{"formula": "NbTaLi2O6", "sg": "No. 146", "xc": "LDA", "computed E_gap [eV]": 3.43}
{"formula": "chalcopyrite magnesium silicon nitride", "case": "(110) facet, 4.9-Å-thick slab", "xc": "GGA-PBE", "IP [eV]": 5.00}
{"formula": "WMo3O12", "sg": "No. 1", "xc": "mBJ", "direction-averaged hole mass mh (harmonic mean) [mₑ]": 2.842}
{"formula": "WTaN2", "sg": "No. 25", "case": "F_N center (next to 4 Ta and 2 W), x_F = 25%", "xc": "PW91", "density of states within about 0.4 eV of the Fermi energy [states/eV per atom]": 0.502}
{"formula": "Hf4ZrSe10", "sg": "C2/m", "case": "sheet, 1 layer", "xc": "rev-vdW-DF2", "computed direct gap Eg,dir [eV]": 0.496}
{"formula": "SnZnCo2", "sg": "No. 123", "xc": "MACE-MPA-0 (machine-learned potential)", "volume per atom [Å³ per atom]": 13.5}
{"formula": "PtSeTe", "sg": "P3m1", "case": "(11-20) surface, 5.9 Å film", "xc": "GGA-PBEsol", "⟨dNN⟩ [angstrom]": 2.510, "slab thickness between the outermost nuclei [angstrom]": 3.736, "minimum interatomic distance [angstrom]": 2.427}
{"formula": "AlN", "sg": "Cmc21", "case": "Cd substituting for Al, under +3% of biaxial strain in the (10-10) plane, 6.25% Cd", "xc": "GGA-PBEsol", "computed max. energy gap near EF [eV]": 3.199, "computed energy gap between occupied and unoccupied states [eV]": 0.000, "expt.": "undoped AlN (wurtzite, P63mc): band gap = 6.2 eV (298 K)"}